Computed values

Crystal, Space group, System, Functional, Result
ordered LaLuTeSe0.5S0.5, P2/m, -, SOGGA, density of electronic states g(E) within roughly 0.4 eV on either side of the Fermi level 0.446 states/eV per atom; ΔH_mix relative to La4Te2SeS (P2/m) and Lu4Te2SeS (P2/m) 63.69 meV/atom
Cu1 Fe1 Pd2, P4/mmm, "(110)-oriented surface, 3.8-Å-thick slab", optPBE-vdW, density of electronic states g(E) within roughly 0.2 eV on either side of the Fermi level 0.948 states/eV per atom; spin polarization near the Fermi level -64.83 %; highest spin moment of any atom 3.167 Bohr magnetons